DFT results

Ta<sub>2</sub>PtAl (space group P4mm, #99) by DFT (r2SCAN) => density of states at the Fermi level 0.42 per eV per atom
Ti<sub>12</sub>ZnGa<sub>3</sub> (space group P4/mmm, #123) by DFT (r2SCAN) => density of states at the Fermi level 0.89 per eV per atom